{"formula": "Mo", "sg": "Im-3m", "case": "periodically ordered alloy containing 1 Nb_Mo per 16 Mo lattice sites, uncharged Mo15Nb ordered cell, symmetry Pm-3m, pulled along [100] under uniaxial stress", "xc": "RPBE", "remark": "not checked against measurements; earlier instabilities weren't tested; too small to tell from the k-mesh's error", "relative change in ideal tensile strength (ITS) compared with the undoped material [%]": -1.1}